Relaxed structures from a DFT study of interstitial H near the interface of orthorhombic Hf0.5Zr0.5O2(100) on amorphous Al2O3

They can include metastable forms and reference structures, such as a clean host or a free molecule. Learned potentials proposed many of the starting structures, and made any amorphous part.

A periodic cell (Al54HHf25O181Zr25, net moment 1 μB), relaxed in r2SCAN:
286
Lattice="11.3069 0 0 0.0483 11.343 0 0 0 24.4208" pbc="T T T"
O 7.032 3.832 0.022
O 6.146 1.494 0.092
O 8.507 6.016 0.108
O 3.387 8.184 0.085
O 4.363 10.841 0.131
O 1.349 3.422 0.184
O 4.643 4.499 0.19
O 8.885 2.1 0.448
O 5.748 7.586 0.381
O 10.104 10.128 0.378
O 11.011 6.463 0.498
O 1.754 10.973 0.529
H 5.622 8.598 0.552
Zr 1.869 1.656 1.148
Zr 8.784 4.21 1.141
Zr 4.051 6.383 1.058
Zr 6.344 11.016 1.067
Zr 11.09 8.34 1.234
Hf 0.99 5.072 1.417
Hf 5.527 2.984 1.472
Hf 7.618 7.244 1.493
Hf 3.221 9.735 1.464
Hf 9.851 0.618 1.563
O 3.742 1.842 1.82
O 6.012 5.952 2.026
O 8.171 10.897 1.971
O 10.586 3.999 2.052
O 1.52 8.591 2.085
O 9.43 7.941 2.426
O 0.383 1.143 2.516
O 2.754 5.647 2.508
O 7.292 3.37 2.562
O 4.996 10.237 2.583
O 3.866 7.966 2.704
O 6.011 1.217 2.75
O 1.579 3.421 2.792
O 8.382 5.671 2.776
O 10.56 10.267 2.865
O 0.341 6.397 3.089
O 7.046 8.533 3.078
O 2.591 10.951 3.13
O 9.354 1.746 3.225
O 4.84 3.922 3.213
Zr 8.786 9.666 3.722
Zr 4.301 0.64 3.769
Zr 11.113 2.888 3.795
Zr 6.562 5.123 3.815
Zr 2.094 7.428 3.794
Hf 7.525 1.836 4.105
Hf 3.042 4.077 4.116
Hf 9.857 6.366 4.09
Hf 5.291 8.667 4.104
Hf 0.777 10.901 4.117
O 3.119 2.028 4.643
O 5.392 6.592 4.614
O 7.673 11.104 4.633
O 9.975 4.337 4.664
O 0.919 8.854 4.653
O 2.387 5.82 5.121
O 9.188 8.095 5.098
O 0.112 1.28 5.152
O 6.908 3.54 5.183
O 4.65 10.396 5.179
O 5.777 1.3 5.406
O 1.278 3.552 5.423
O 8.07 5.836 5.371
O 3.535 8.125 5.374
O 10.329 10.368 5.44
O 8.81 2.015 5.844
O 4.312 4.28 5.848
O 11.108 6.56 5.819
O 6.59 8.832 5.803
O 2.057 11.078 5.855
Zr 1.926 1.791 6.434
Zr 8.72 4.09 6.421
Zr 4.212 6.355 6.401
Zr 10.991 8.631 6.417
Zr 6.483 10.898 6.42
Hf 9.959 0.613 6.743
Hf 0.943 5.141 6.738
Hf 7.754 7.416 6.717
Hf 5.474 2.879 6.764
Hf 3.243 9.697 6.765
O 6.065 6.239 7.23
O 3.767 1.711 7.313
O 10.56 3.976 7.309
O 1.524 8.57 7.299
O 8.299 10.807 7.32
O 2.724 5.657 7.712
O 0.436 1.103 7.761
O 7.248 3.405 7.781
O 9.514 7.941 7.774
O 5.042 10.191 7.832
O 8.438 5.671 7.994
O 3.896 7.95 8.005
O 10.637 10.196 8.043
O 6.131 1.15 8.063
O 1.595 3.388 8.073
O 9.384 1.754 8.502
O 4.884 3.976 8.505
O 0.369 6.28 8.466
O 7.152 8.497 8.457
O 2.675 10.801 8.515
Zr 6.617 5.157 9.03
Zr 2.121 7.378 9.024
Zr 4.381 0.575 9.079
Zr 11.091 2.859 9.077
Zr 8.83 9.705 9.104
Hf 0.81 10.817 9.316
Hf 7.595 1.85 9.446
Hf 3.086 4.001 9.384
Hf 9.877 6.385 9.367
Hf 5.379 8.581 9.422
O 5.363 6.534 9.83
O 0.932 8.805 9.924
O 3.183 1.966 9.952
O 10.043 4.359 10.001
O 7.704 11.172 9.985
O 0.183 1.186 10.335
O 2.438 5.725 10.259
O 6.99 3.584 10.386
O 9.305 8.106 10.43
O 4.739 10.328 10.533
O 8.053 5.888 10.559
O 10.302 10.429 10.641
O 1.298 3.476 10.746
O 3.525 8.061 10.68
O 5.729 1.34 10.754
O 6.791 8.893 11.011
O 8.878 2.015 11.184
O 4.354 4.229 11.243
O 11.121 6.594 11.197
O 2.108 10.913 11.207
Zr 1.878 1.55 11.562
Zr 8.62 4.168 11.684
Zr 4.111 6.275 11.657
Zr 11.069 8.749 11.668
Zr 6.52 10.863 11.746
Hf 0.811 5.051 11.923
Hf 7.891 7.424 11.981
Hf 3.399 9.544 12.133
Hf 10.005 0.606 12.186
Hf 5.349 2.751 12.236
O 5.918 6.834 12.353
O 10.455 4.106 12.671
O 8.458 10.664 12.709
O 3.442 1.964 12.777
O 2.37 5.932 12.754
O 1.519 8.531 12.805
O 0.385 1.619 12.963
O 7.099 3.412 13.003
O 8.331 5.718 13.119
O 9.691 8.075 13.148
O 11.126 10.353 13.121
O 5.204 9.828 13.196
O 6.178 0.944 13.265
O 3.836 7.716 13.462
O 7.389 8.282 13.832
O 9.407 1.955 13.928
O 1.388 3.867 13.889
Al 5.649 7.77 13.926
O 2.878 10.447 13.918
Al 10.966 2.958 13.955
Al 2.132 7.158 14.073
Al 8.69 9.511 14.1
Al 2.915 2.91 14.191
O 4.444 3.796 14.155
Al 1.21 9.914 14.204
Al 7.893 2.706 14.395
O 0.337 6.35 14.486
Al 7.712 5.724 14.778
O 5.958 6.073 14.804
Al 10.207 7.351 14.764
Al 6.417 0.364 14.907
Al 4.239 9.946 15.016
Al 4.524 5.15 15.252
O 1.595 8.419 15.303
O 7.81 10.585 15.275
O 8.133 4.124 15.43
Al 1.002 4.933 15.412
O 2.801 5.797 15.379
O 10.063 9.059 15.401
O 5.307 8.528 15.51
O 6.939 1.874 15.586
O 2.36 2.14 15.57
O 10.853 3.818 15.587
O 0.793 10.987 15.634
O 8.932 6.612 15.736
O 5.073 11.317 15.834
Al 1.662 0.923 16.502
O 3.27 9.91 16.538
Al 9.425 3.924 16.647
Al 11.039 9.969 16.589
O 4.496 4.888 17.013
Al 6.158 8.144 17.021
Al 2.233 8.628 16.96
Al 8.231 10.311 16.973
O 1.202 5.197 17.229
Al 7.293 2.029 17.291
O 9.061 2.3 17.307
O 7.885 8.635 17.336
O 6.677 6.451 17.42
O 9.837 10.902 17.437
Al 2.948 5.655 17.491
Al 4.346 10.976 17.517
O 0.471 1.422 17.731
Al 8.592 6.847 17.697
O 7.293 0.293 17.76
O 2.793 0.63 17.843
O 3.113 7.377 17.789
O 0.755 9.195 17.811
O 9.109 5.029 17.947
O 5.373 9.394 17.975
O 6.451 3.264 18.124
Al 5.942 4.947 18.073
Al 10.122 1.179 18.222
O 10.391 7.163 18.162
Al 0.215 5.837 18.569
O 5.062 0.278 19.019
Al 1.645 1.111 19.15
O 3.143 5.356 19.315
Al 0.045 8.329 19.253
Al 6.906 0.053 19.472
O 1.214 6.989 19.485
O 8.127 6.667 19.586
O 1.68 2.86 19.744
Al 5.02 9.184 19.662
O 10.221 2.083 19.781
O 10.877 4.741 19.792
Al 3.067 7.238 19.784
O 5.965 5.047 19.862
Al 9.053 5.066 19.917
O 3.232 9.21 19.86
O 0.539 11.198 19.923
O 8.801 0.132 19.985
O 4.995 7.458 19.965
O 9.802 8.896 20.047
O 6.823 1.568 20.343
O 4.455 2.859 20.269
O 8.165 3.62 20.292
Al 3.051 3.896 20.252
Al 4.425 1.109 20.422
Al 0.083 3.197 20.408
Al 6.323 3.334 20.35
O 6.405 10.03 20.446
O 2.75 0.571 20.493
Al 8.615 1.906 20.632
Al 10.287 10.562 20.625
Al 6.371 6.585 20.661
Al 2.039 10.266 20.71
O 0.781 8.975 20.926
Al 8.921 7.593 21.018
O 9.261 5.883 21.588
O 7.308 7.908 21.573
O 2.949 7.216 21.802
O 2.493 4.327 21.945
O 4.91 0.386 21.999
O 0.199 2.772 22.122
Al 6.15 10.419 22.143
O 6.249 3.269 22.214
Al 0.201 8.128 22.343
O 8.763 1.971 22.392
O 0.378 6.367 22.448
O 2.695 10.144 22.418
O 10.362 10.663 22.389
O 5.948 6.125 22.502
Al 2.06 5.938 22.64
O 9.744 8.149 22.605
O 5.239 8.962 22.617
Al 3.514 8.593 22.8
Al 1.752 3.027 22.933
Al 3.55 0.18 23.132
Al 6.54 7.757 23.144
O 7.493 10.741 23.206
Al 5.872 4.58 23.303
Al 9.988 5.893 23.269
O 2.665 1.64 23.411
Al 7.331 2.309 23.436
Al 10.177 2.426 23.402
Al 8.98 9.677 23.407
O 10.007 4.16 23.798
O 0.706 8.908 23.804
Al 0.284 10.708 23.813
O 11.144 1.129 24.269
O 7.852 8.518 24.279
O 2.337 5.828 24.373

A periodic cell (Al54HHf25O181Zr25, charge +1), relaxed in HSE06:
286
Lattice="11.3069 0 0 0.0483 11.343 0 0 0 24.4208" pbc="T T T"
O 6.165 1.641 0.091
O 4.758 4.617 0.12
O 3.509 8.227 0.091
O 4.496 10.773 0.068
O 1.405 3.445 0.159
O 8.618 6.103 0.178
O 5.98 7.311 0.172
O 8.925 2.144 0.42
O 8.133 8.845 0.441
O 10.225 10.159 0.401
O 11.129 6.483 0.522
O 1.866 11.028 0.486
Zr 4.172 6.475 1.038
Zr 6.329 11.223 1.01
Zr 1.921 1.698 1.128
Zr 8.864 4.238 1.142
H 8.27 9.591 1.078
Zr 11.094 8.345 1.225
Hf 1.094 5.101 1.424
Hf 9.901 0.632 1.532
Hf 5.549 3.122 1.46
Hf 7.58 7.176 1.543
Hf 3.246 9.76 1.467
O 3.801 1.866 1.77
O 8.16 10.93 1.902
O 10.649 4.042 2.046
O 1.521 8.639 2.076
O 5.949 6.015 2.154
O 0.431 1.157 2.47
O 7.314 3.421 2.523
O 2.848 5.676 2.502
O 9.546 7.907 2.545
O 5.081 10.268 2.47
O 6.06 1.256 2.698
O 3.884 8.031 2.707
O 1.636 3.428 2.774
O 8.375 5.671 2.809
O 10.524 10.344 2.904
O 0.431 6.364 3.123
O 7.114 8.541 3.098
O 2.652 10.975 3.12
O 9.394 1.798 3.176
O 4.881 3.915 3.231
Zr 4.346 0.667 3.749
Zr 11.153 2.904 3.769
Zr 2.126 7.439 3.786
Zr 8.832 9.646 3.794
Zr 6.588 5.131 3.879
Hf 7.58 1.854 4.082
Hf 3.076 4.105 4.117
Hf 9.91 6.377 4.094
Hf 5.346 8.676 4.097
Hf 0.811 10.902 4.107
O 3.185 2.041 4.63
O 7.734 11.133 4.613
O 10.024 4.333 4.661
O 5.458 6.635 4.661
O 0.956 8.863 4.652
O 0.154 1.291 5.113
O 2.435 5.847 5.12
O 9.221 8.102 5.142
O 4.702 10.414 5.117
O 6.957 3.538 5.166
O 5.819 1.309 5.373
O 1.33 3.561 5.407
O 8.115 5.834 5.384
O 3.579 8.142 5.37
O 10.38 10.364 5.455
O 8.856 2.032 5.816
O 4.374 4.322 5.827
O 11.147 6.582 5.819
O 6.646 8.876 5.792
O 2.1 11.102 5.83
Zr 1.951 1.796 6.413
Zr 8.758 4.089 6.416
Zr 4.234 6.378 6.406
Zr 11.021 8.632 6.431
Zr 6.511 10.913 6.403
Hf 9.982 0.621 6.734
Hf 5.494 2.883 6.75
Hf 0.972 5.148 6.735
Hf 7.776 7.423 6.73
Hf 3.263 9.707 6.75
O 6.082 6.271 7.243
O 3.782 1.734 7.304
O 10.586 3.998 7.309
O 1.546 8.603 7.307
O 8.316 10.837 7.315
O 0.459 1.121 7.726
O 7.264 3.42 7.743
O 2.744 5.68 7.698
O 9.537 7.955 7.781
O 5.055 10.216 7.791
O 6.141 1.161 8.043
O 8.453 5.678 7.991
O 3.905 7.965 8.001
O 10.648 10.21 8.041
O 1.615 3.4 8.061
O 9.409 1.78 8.479
O 4.907 3.986 8.489
O 0.393 6.3 8.455
O 7.174 8.526 8.45
O 2.697 10.822 8.499
Zr 6.635 5.156 9.013
Zr 2.136 7.378 9.016
Zr 4.394 0.581 9.059
Zr 11.116 2.865 9.056
Zr 8.853 9.71 9.092
Hf 0.835 10.807 9.306
Hf 7.614 1.841 9.425
Hf 3.112 3.992 9.381
Hf 9.895 6.385 9.366
Hf 5.394 8.57 9.413
O 5.391 6.533 9.829
O 0.947 8.804 9.925
O 3.205 1.961 9.956
O 10.086 4.361 10.009
O 7.718 11.164 9.982
O 2.47 5.728 10.236
O 0.208 1.19 10.291
O 7.046 3.587 10.33
O 9.303 8.112 10.419
O 8.076 5.876 10.549
O 4.747 10.33 10.51
O 10.315 10.429 10.634
O 5.745 1.344 10.733
O 1.314 3.476 10.732
O 3.537 8.054 10.667
O 6.783 8.891 11.01
O 8.892 2.012 11.168
O 4.37 4.224 11.236
O 11.128 6.604 11.182
O 2.112 10.918 11.199
Zr 1.862 1.55 11.539
Zr 4.097 6.266 11.643
Zr 11.06 8.746 11.649
Zr 8.616 4.145 11.659
Zr 6.51 10.852 11.712
Hf 0.782 5.038 11.908
Hf 7.867 7.404 11.963
Hf 3.386 9.528 12.123
Hf 9.994 0.597 12.185
Hf 5.303 2.714 12.25
O 5.896 6.828 12.345
O 10.435 4.108 12.669
O 2.348 5.908 12.736
O 8.431 10.67 12.708
O 3.392 1.965 12.781
O 1.5 8.523 12.79
O 0.367 1.631 12.932
O 7.084 3.368 12.974
O 8.305 5.689 13.1
O 9.663 8.071 13.112
O 11.11 10.338 13.111
O 6.091 0.899 13.233
O 5.196 9.778 13.186
O 3.806 7.69 13.437
O 7.378 8.241 13.83
O 9.403 1.953 13.92
O 1.341 3.864 13.922
Al 5.619 7.789 13.895
O 2.862 10.419 13.912
Al 10.942 2.962 13.959
Al 2.098 7.146 14.049
Al 8.656 9.494 14.075
Al 2.861 2.891 14.206
O 4.389 3.782 14.151
Al 1.19 9.895 14.193
Al 7.889 2.699 14.378
O 0.293 6.352 14.46
Al 7.664 5.703 14.74
Al 10.159 7.338 14.714
O 5.917 6.061 14.798
Al 6.369 0.314 14.864
Al 4.194 9.917 15.025
Al 4.456 5.161 15.205
O 1.56 8.404 15.288
O 7.755 10.536 15.254
O 8.068 4.11 15.442
Al 0.934 4.949 15.411
O 2.741 5.804 15.371
O 10.01 9.03 15.384
O 6.958 1.802 15.528
O 5.256 8.499 15.501
O 2.302 2.094 15.565
O 10.778 3.846 15.605
O 0.762 10.95 15.633
O 8.904 6.579 15.714
O 5.041 11.286 15.831
Al 1.627 0.881 16.512
O 3.216 9.899 16.545
Al 10.986 9.945 16.567
Al 9.348 3.933 16.686
Al 8.183 10.268 16.941
O 4.431 4.874 16.96
Al 6.096 8.112 17.01
Al 2.166 8.619 16.952
Al 7.293 1.949 17.228
O 1.134 5.234 17.227
O 9.039 2.283 17.33
O 7.836 8.59 17.31
O 6.639 6.425 17.443
O 9.779 10.866 17.414
Al 2.897 5.656 17.472
Al 4.31 10.949 17.513
Al 8.546 6.846 17.591
O 7.243 0.238 17.746
O 0.424 1.347 17.749
O 3.053 7.375 17.785
O 0.667 9.144 17.804
O 2.774 0.627 17.854
Al 5.921 4.829 17.916
O 6.407 3.166 18.005
O 8.947 5.062 17.988
O 5.331 9.364 17.96
Al 10.069 1.124 18.268
O 10.27 7.137 18.26
Al 0.178 5.852 18.594
O 5.02 0.161 19.075
Al 1.603 1.106 19.151
O 3.074 5.356 19.299
Al 11.275 8.324 19.297
Al 6.901 0.026 19.467
O 1.159 7.008 19.492
O 1.652 2.868 19.718
O 5.798 4.902 19.684
Al 4.986 9.236 19.659
O 10.2 2.126 19.779
O 10.806 4.756 19.787
O 7.893 6.756 19.842
Al 3.006 7.258 19.752
O 8.829 0.164 19.919
O 4.947 7.479 19.917
O 3.191 9.211 19.86
Al 8.992 5.131 19.975
O 0.489 11.185 19.95
Al 3.045 3.879 20.22
O 9.748 8.865 20.17
O 6.833 1.555 20.314
O 4.423 2.792 20.265
Al 6.267 3.28 20.331
O 8.092 3.671 20.286
Al 4.375 1.05 20.436
Al 0.068 3.227 20.4
Al 6.215 6.404 20.372
O 6.462 9.972 20.433
O 2.694 0.568 20.498
Al 8.604 1.958 20.604
Al 1.997 10.265 20.709
Al 10.246 10.55 20.654
O 0.75 8.971 20.949
Al 8.859 7.645 21.213
O 9.262 5.938 21.63
O 2.927 7.219 21.806
O 2.541 4.307 21.929
O 4.928 0.312 21.972
O 0.224 2.797 22.109
O 6.25 3.311 22.194
O 6.107 6.138 22.174
O 7.654 8.533 22.218
Al 6.204 10.334 22.158
O 8.779 2.011 22.365
Al 0.287 8.08 22.386
O 5.128 8.917 22.449
O 2.661 10.181 22.413
O 10.248 10.588 22.412
O 0.445 6.316 22.455
Al 2.117 5.898 22.657
O 9.886 8.002 22.849
Al 3.417 8.616 22.8
Al 1.787 3.015 22.91
Al 6.303 7.712 22.969
Al 3.577 0.166 23.135
Al 5.983 4.686 23.235
Al 10.054 5.978 23.31
O 2.737 1.657 23.402
Al 7.38 2.408 23.418
Al 10.205 2.468 23.387
Al 8.913 9.586 23.359
O 7.358 10.777 23.432
O 10.029 4.206 23.79
O 0.83 8.932 23.795
Al 0.323 10.703 23.802
O 11.181 1.139 24.216
O 7.13 3.949 24.383
O 2.446 5.858 24.38

A periodic cell (Al54HHf25O181Zr25, charge +1), relaxed in HSE06:
286
Lattice="11.3069 0 0 0.0483 11.343 0 0 0 24.4208" pbc="T T T"
O 7.04 3.905 0.002
O 6.198 1.55 0.102
O 8.569 6.053 0.131
O 3.441 8.221 0.093
O 4.487 10.753 0.074
O 1.371 3.475 0.159
O 4.649 4.513 0.222
O 5.962 7.438 0.215
O 8.91 2.127 0.429
O 8.382 8.759 0.42
O 10.272 10.252 0.376
O 11.05 6.501 0.541
O 1.885 11.033 0.485
Zr 4.136 6.462 1.047
H 8.333 9.526 1.045
Zr 1.89 1.738 1.135
Zr 8.822 4.212 1.141
Zr 6.293 11.179 1.092
Zr 11.036 8.366 1.237
Hf 1.047 5.123 1.422
Hf 9.906 0.653 1.548
Hf 5.528 3.058 1.491
Hf 7.578 7.167 1.506
Hf 3.223 9.743 1.478
O 3.781 1.814 1.788
O 8.155 10.898 1.847
O 10.614 4.017 2.039
O 5.937 5.998 2.121
O 1.481 8.622 2.069
O 0.431 1.143 2.493
O 7.302 3.387 2.548
O 2.824 5.673 2.498
O 5.045 10.248 2.497
O 9.544 7.882 2.603
O 6.041 1.213 2.723
O 3.861 8.011 2.703
O 1.618 3.424 2.762
O 8.356 5.658 2.784
O 10.502 10.324 2.894
O 0.416 6.324 3.147
O 7.095 8.543 3.061
O 2.63 10.929 3.149
O 9.38 1.777 3.199
O 4.867 3.896 3.238
Zr 4.305 0.644 3.78
Zr 11.14 2.901 3.779
Zr 2.101 7.429 3.789
Zr 8.818 9.621 3.807
Zr 6.576 5.119 3.86
Hf 7.566 1.845 4.111
Hf 3.057 4.101 4.118
Hf 9.886 6.363 4.109
Hf 5.334 8.652 4.101
Hf 0.787 10.89 4.121
O 3.155 2.034 4.627
O 5.44 6.616 4.647
O 7.716 11.117 4.603
O 9.993 4.313 4.66
O 0.932 8.849 4.656
O 0.132 1.287 5.125
O 2.419 5.841 5.123
O 4.689 10.395 5.13
O 6.934 3.538 5.179
O 9.201 8.096 5.165
O 5.802 1.297 5.384
O 1.31 3.557 5.401
O 8.1 5.827 5.375
O 3.567 8.129 5.368
O 10.366 10.355 5.457
O 8.827 2.019 5.83
O 4.345 4.306 5.832
O 11.125 6.57 5.827
O 6.636 8.859 5.779
O 2.086 11.096 5.835
Zr 1.934 1.792 6.423
Zr 8.739 4.085 6.425
Zr 4.221 6.366 6.409
Zr 11.006 8.622 6.444
Zr 6.5 10.9 6.41
Hf 9.97 0.613 6.746
Hf 0.959 5.142 6.743
Hf 7.767 7.414 6.739
Hf 5.48 2.878 6.76
Hf 3.252 9.697 6.756
O 6.071 6.258 7.237
O 3.768 1.724 7.3
O 10.573 3.987 7.304
O 1.535 8.592 7.307
O 8.304 10.823 7.313
O 0.45 1.113 7.733
O 2.735 5.673 7.703
O 7.255 3.413 7.756
O 9.53 7.946 7.794
O 5.048 10.207 7.793
O 6.13 1.155 8.05
O 8.442 5.673 7.988
O 3.897 7.959 8
O 10.636 10.205 8.046
O 1.603 3.396 8.06
O 7.163 8.522 8.444
O 9.4 1.77 8.482
O 4.897 3.982 8.49
O 0.386 6.293 8.457
O 2.69 10.811 8.5
Zr 6.627 5.151 9.021
Zr 2.129 7.376 9.023
Zr 4.385 0.573 9.066
Zr 11.104 2.86 9.063
Zr 8.841 9.704 9.107
Hf 0.827 10.804 9.315
Hf 7.606 1.839 9.437
Hf 3.102 3.992 9.385
Hf 9.889 6.382 9.374
Hf 5.388 8.57 9.42
O 5.384 6.531 9.825
O 3.199 1.96 9.948
O 0.942 8.801 9.928
O 10.07 4.356 9.999
O 7.718 11.165 9.985
O 2.46 5.728 10.242
O 0.205 1.189 10.296
O 7.027 3.586 10.345
O 9.303 8.11 10.428
O 8.07 5.878 10.547
O 4.747 10.328 10.509
O 10.313 10.426 10.639
O 5.742 1.337 10.741
O 1.31 3.476 10.73
O 3.536 8.054 10.667
O 6.791 8.895 11
O 8.89 2.014 11.166
O 4.366 4.229 11.231
O 11.125 6.601 11.183
O 2.114 10.921 11.196
Zr 1.864 1.55 11.542
Zr 4.103 6.271 11.646
Zr 8.614 4.153 11.668
Zr 11.059 8.746 11.662
Zr 6.51 10.852 11.729
Hf 0.797 5.044 11.911
Hf 7.874 7.411 11.973
Hf 3.39 9.531 12.127
Hf 9.991 0.598 12.191
Hf 5.321 2.728 12.242
O 5.899 6.841 12.338
O 10.441 4.111 12.658
O 2.359 5.924 12.735
O 8.437 10.666 12.714
O 3.409 1.973 12.763
O 1.507 8.529 12.79
O 0.37 1.629 12.932
O 7.094 3.374 12.972
O 8.302 5.699 13.098
O 9.675 8.072 13.13
O 11.118 10.344 13.11
O 6.127 0.915 13.249
O 5.199 9.8 13.175
O 3.816 7.706 13.44
O 7.379 8.258 13.828
O 9.402 1.955 13.913
Al 10.95 2.965 13.943
O 1.361 3.87 13.891
Al 5.627 7.779 13.906
O 2.871 10.428 13.913
O 4.416 3.792 14.143
Al 2.112 7.151 14.056
Al 8.664 9.5 14.094
Al 2.886 2.91 14.182
Al 1.199 9.901 14.194
Al 7.883 2.695 14.38
O 0.313 6.357 14.469
Al 10.178 7.345 14.745
Al 7.679 5.724 14.754
O 5.926 6.069 14.784
Al 6.389 0.335 14.887
Al 4.21 9.927 15.026
Al 4.488 5.154 15.227
O 1.575 8.413 15.287
O 7.78 10.56 15.274
O 8.086 4.119 15.411
Al 0.967 4.945 15.403
O 2.768 5.798 15.367
O 10.028 9.05 15.391
O 2.343 2.11 15.541
O 5.277 8.515 15.502
O 6.945 1.833 15.56
O 10.814 3.837 15.575
O 0.78 10.967 15.629
O 8.913 6.591 15.722
O 5.058 11.289 15.839
Al 1.672 0.894 16.484
O 3.236 9.902 16.545
Al 9.378 3.94 16.627
Al 11.006 9.963 16.57
Al 2.185 8.622 16.95
O 4.46 4.884 16.987
Al 6.126 8.13 17.012
Al 8.204 10.293 16.97
O 1.169 5.208 17.22
Al 7.29 1.986 17.265
O 9.05 2.298 17.274
O 7.854 8.617 17.332
O 6.648 6.436 17.397
O 9.812 10.903 17.428
Al 2.919 5.655 17.482
Al 4.334 10.947 17.524
O 0.479 1.416 17.704
Al 8.545 6.83 17.681
O 7.276 0.266 17.783
O 2.8 0.635 17.834
O 3.054 7.376 17.79
O 0.692 9.161 17.796
O 9.022 5.018 17.947
Al 5.934 4.893 17.996
O 5.34 9.365 17.979
O 6.425 3.213 18.07
Al 10.13 1.193 18.169
O 10.329 7.126 18.193
Al 0.197 5.831 18.575
O 5.033 0.189 19.07
Al 1.64 1.12 19.126
O 3.093 5.357 19.305
Al 11.28 8.31 19.25
Al 6.901 0.012 19.503
O 1.161 6.995 19.499
O 8.039 6.663 19.608
O 10.186 2.062 19.749
O 1.658 2.863 19.728
Al 4.976 9.196 19.674
O 10.833 4.719 19.767
O 5.926 4.989 19.77
Al 3.014 7.247 19.767
Al 9.016 5.064 19.905
O 4.942 7.452 19.929
O 3.183 9.212 19.885
O 0.512 11.208 19.895
O 8.761 0.098 20.05
O 9.736 8.869 20.078
Al 3.031 3.899 20.242
O 6.797 1.553 20.329
O 4.427 2.84 20.281
Al 6.296 3.307 20.33
O 8.137 3.612 20.303
Al 4.401 1.087 20.436
Al 0.054 3.178 20.377
O 2.719 0.578 20.48
Al 6.314 6.523 20.533
O 6.409 9.975 20.477
Al 8.591 1.886 20.622
Al 10.277 10.541 20.62
Al 1.98 10.291 20.683
O 0.701 9.006 20.916
Al 8.825 7.587 21.057
O 9.25 5.899 21.579
O 7.196 7.775 21.669
O 2.83 7.255 21.805
O 2.465 4.345 21.933
O 4.879 0.349 22.011
O 0.197 2.772 22.096
O 6.245 3.235 22.215
Al 6.081 10.344 22.167
O 5.64 5.974 22.302
Al 0.141 8.136 22.334
O 8.765 1.956 22.39
O 2.55 10.235 22.442
O 10.38 10.691 22.392
O 0.329 6.378 22.479
O 5.015 8.938 22.472
O 9.669 8.186 22.634
Al 2.021 5.943 22.656
Al 3.296 8.642 22.808
Al 1.748 3.035 22.912
Al 6.046 7.573 22.933
Al 3.531 0.184 23.174
Al 5.797 4.542 23.273
Al 9.972 5.886 23.263
O 7.415 10.523 23.289
O 2.715 1.692 23.424
Al 7.372 2.392 23.431
Al 10.197 2.435 23.381
Al 9.081 9.752 23.409
O 9.993 4.164 23.781
O 0.728 8.908 23.774
Al 0.41 10.741 23.776
O 11.22 1.185 24.256
O 2.386 5.88 24.376
